Calculated properties

| formula | functional | result |
|---|---|---|
| a Σ11(113) grain boundary in Cu | r²SCAN | boundary energy 0.357 J/m²; excess volume 0.152 Å; specific resistance 0.06132 fΩ m² |
| Mo Σ9(221) grain boundary | r2SCAN (relaxing) | boundary energy 2.27 J/m²; excess volume 0.228 Å; specific resistance 0.8819 fΩ m² |
| form II of the (11-24) grain boundary in Ru | PET-MAD (a learned potential, grain ang: 18, relaxed ang: 12) | boundary energy 1.78 J/m²; excess volume 0.231 Å |